Simulation summary

Calculations on Y2AgAu in P4/mmm with r²SCAN yield a C_abs/V of a small sphere in water (400–700 nm) of 32 μm²/μm³ and a C_abs/V of a small sphere in water (700–1350 nm) of 6.9 μm²/μm³.

With r²SCAN, we obtain for Pt2YGe2 in No. 129 a calculated E_g of 0.0 eV.

With r2SCAN shifted to the HSE06 gap, we obtain for AgTiF5 in Immm a n_∞ of 1.64, a high-frequency dielectric constant ε_∞ of 2.70, a refractive index at a wavelength of 589 nm of 1.69, a zero-frequency electronic birefringence Δn(0) of 0.158, an optical birefringence at 589 nm of 0.201 and an Abbe value of 16.

Calculations on C11H13NO3S in No. 2 with r2SCAN+rVV10 yield a volume of 9 Å³ per atom.

Calculations on Fe2RbTe3 in No. 63 with r2SCAN+rVV10 yield a B/G ratio of 1.97, a longitudinal acoustic velocity of 2.54 km/s, a transverse sound velocity of 1.40 km/s, a v_m of 1.56 km/s, a Debye temperature (Θ_D) of 147 K and a κ_ph,min of 0.30 W/mK.

Calculations on Sr2CdZnO2Se2 in P3m1 with r²SCAN yield an average electron effective mass of 0.23 m_e.

With r2SCAN+rVV10, we obtain for InY3Te2 in No. 71 a compression modulus of 61 GPa.

With r2SCAN shifted to the HSE06 gap, we obtain for AlKRb2H6 in No. 225 an E_onset (direct absorption, α = 10/μm) of 5.81 eV, a direct absorption coefficient at 589 nm of 0.00 per μm and a photovoltaic efficiency limit of a 0.5 μm film from direct optical transitions of 0.0 %.

With HSE, we obtain for TiCaRbBr6 in No. 15 a largest absolute integrated magnetization in any Ti atomic sphere of 0.88 μB.

With r2SCAN+rVV10, we obtain for SnBa3N in No. 221 a magnitude of the Sn spin magnetic moment with spin-orbit coupling of 0.20 μB, a magnitude of the N spin magnetic moment with spin-orbit coupling of 0.31 μB and a total m_s (with SOC) of 0.68 μB per formula unit.

Calculations on TiIn2FeO6 in No. 1 with r2SCAN+U yield an electron effective mass m_n* (density of states) of 0.41 m_e, a N_c at 300 K of 6.7e+18 cm^-3, an energy difference from the first conduction band to the next with the same spin of 0.31 eV, a hole DOS effective mass of 34 m_e, an effective density of states for holes at T = 300 K of 5e+21 cm^-3 and a splitting between the top valence band and the next same-spin band of 1.14 eV.

With r2SCAN shifted to the HSE06 gap, we obtain for PuKF6 in No. 163 a n_∞ of 1.47, a high-frequency dielectric constant ε_∞ of 2.15, a refractive index at a wavelength of 589 nm of 1.48, a zero-frequency electronic birefringence Δn(0) of 0.018, an optical birefringence at 589 nm of 0.019 and an Abbe value of 50.

With r²SCAN, we obtain for RuNi2Y6 in No. 71 a L* value of 79, an a* coordinate in CIELAB color space of 1, a b* value of 1 and a chroma in the CIE L*a*b* colour space of 1.

Calculations on Ba6As2NS in No. 14 with r2SCAN+rVV10 yield a Ba 5d projected DOS at the Fermi level (states/eV per Ba atom) of 0.33, an As 4s projected DOS at the Fermi level (states/eV per As atom) of 0.015, an As 4p projected DOS at the Fermi level (states/eV per As atom) of 0.10, a N 2p projected DOS at the Fermi level (states/eV per N atom) of 0.042 and a S 3p projected DOS at the Fermi level (states/eV per S atom) of 0.037.

With r2SCAN+rVV10, we obtain for Ba3SiO in Pnma a number of 5p electrons per barium atom in filled states of 5.9, an occupied Ba 5p band centre relative to the VBM of -13.72 eV, a number of 3p electrons per silicon atom in filled states of 4.2, an occupied Si 3p band centre relative to the VBM of -0.79 eV, a number of 2p electrons per oxygen atom in filled states of 5.3 and an occupied O 2p band centre relative to the VBM of -3.48 eV.

With r²SCAN, we obtain for AlZn4Cu3 in No. 12 an average net Bader charge per Cu atom of -0.55 e, an average net Bader charge per Zn atom of 0.07 e and an average net Bader charge per Al atom of 1.39 e.

Calculations on LaZrTaIr2 in I-4m2 with r²SCAN yield a reflection dip wavelength λ_dip of 420 nm and a dip reflectivity R_dip of 40 %.

With r2SCAN+rVV10, we obtain for Cs2UO2Cl4 in C2/m a B/G ratio of 2.50, a longitudinal acoustic velocity of 2.56 km/s, a transverse sound velocity of 1.31 km/s, a v_m of 1.46 km/s, a Debye temperature (Θ_D) of 143 K and a κ_ph,min of 0.31 W/mK.

Calculations on Mn2NiO8 in No. 147 with r2SCAN+U+rVV10 yield a valence-band hole effective mass within the ab plane of 1.7 m_e and a hole effective mass along c of 12 m_e.

With r²SCAN, we obtain for Ag8SeF6 in No. 148 a number of 4d electrons per silver atom in filled states of 9.8, an occupied Ag 4d band centre relative to the VBM of -2.72 eV, a number of 4p electrons per selenium atom in filled states of 4.7, an occupied Se 4p band centre relative to the VBM of -3.63 eV, a number of 2p electrons per fluorine atom in filled states of 5.7 and an occupied F 2p band centre relative to the VBM of -4.34 eV.

With r²SCAN, we obtain for Rh2NiLa8C in No. 10 an ω_p of 1.71 eV, a square root of the mean-square Fermi velocity of 1.74 ×10⁵ m/s, a resistivity–mean free path product (ρλ) of 32.4 ×10⁻¹⁶ Ω m², a minimum plasma frequency of 1.45 eV, a largest principal value of ω_p of 2.00 eV and a product of resistivity and electron mean free path along the most favourable axis of 24.4 ×10⁻¹⁶ Ω m².

With r²SCAN, we obtain for InAg4La in No. 216 a number of 5d electrons per lanthanum atom in filled states of 2.3, an occupied La 5d band centre relative to the VBM of -2.67 eV, a number of 4f electrons per lanthanum atom in filled states of 0.2, an occupied La 4f band centre relative to the VBM of -1.70 eV, a number of 4d electrons per silver atom in filled states of 9.8 and an occupied Ag 4d band centre relative to the VBM of -4.97 eV.

Calculations on Hg2SeS in I-42d with r2SCAN+rVV10 yield a V_zz(Se) of -1.35 ×10²¹ V/m², an asymmetry parameter η of the Se EFG tensor of 0.00, a V_zz(S) of 0.59 ×10²¹ V/m², an asymmetry parameter η of the S EFG tensor of 0.00, a magnitude of e²qQ/h at the S site of 0.987 MHz and a position of the highest-frequency peak in the sulfur NQR spectrum of 0.493 MHz.

Calculations on CaCoAsO5H in No. 19 with r2SCAN+U yield an average electron effective mass of 0.52 m_e.

Calculations on Rh3Sc2Si5 in No. 72 with r²SCAN yield a free-carrier plasma energy without interband screening of 2.73 eV, a lowest unscreened intraband plasma energy over electric-field directions of 2.39 eV, a position of the lowest plasmon resonance of 19.11 eV, a percentage of solar radiation absorbed by an opaque slab of 48 %, a visible transmittance T_vis at a film thickness of 10 nm of 30 % and a spectral width of the hyperbolic regime of 0.00 eV.

Calculations on C14H12Br2O2 in No. 15 with HSE yield a calculated smallest valence-to-conduction band separation at the same k-point of 4.87 eV and a calculated band gap including spin-orbit coupling of 4.86 eV.

With r2SCAN+rVV10, we obtain for HgCdSe2 in P-4m2 an in-plane electron effective mass m*_ab of 0.029 m_e and an electron effective mass along c of 0.030 m_e.

Calculations on MgHfPd2Ga2 in P-3m1 with r²SCAN yield a spectral width of the hyperbolic regime of 0.00 eV and an average imaginary part of the interband relative permittivity (800–2500 nm) of 20.

Calculations on AuNb3Ta3 in No. 2 with r²SCAN yield a minimum tantalum–niobium bond distance d_min of 2.78 Å, a distance between nearest niobium atoms of 2.81 Å and a minimum tantalum–gold bond distance d_min of 2.81 Å.

With r²SCAN, we obtain for Al4Cu3PtY2 in No. 115 a minimum copper–aluminum bond distance d_min of 2.39 Å, a minimum platinum–aluminum bond distance d_min of 2.46 Å and a minimum yttrium–copper bond distance d_min of 3.15 Å.

With r2SCAN+U, we obtain for CoTiWO6 in P-31c a number of 3d electrons per cobalt atom in filled states of 7.1, an occupied Co 3d band centre relative to the VBM of -2.31 eV, a number of 3d electrons per titanium atom in filled states of 1.9, an occupied Ti 3d band centre relative to the VBM of -3.58 eV, a number of 5d electrons per tungsten atom in filled states of 2.9 and an occupied W 5d band centre relative to the VBM of -4.70 eV.

With r2SCAN + SOC, we obtain for LiTaOsSi in F-43m a hole-band spin splitting of 0.00 meV, a k-linear spin-splitting coefficient of the valence band of 0.14 eV Å, a conduction-band spin splitting Δ_c of 0.00 meV and a k-linear conduction-band spin-splitting coefficient of 0.19 eV Å.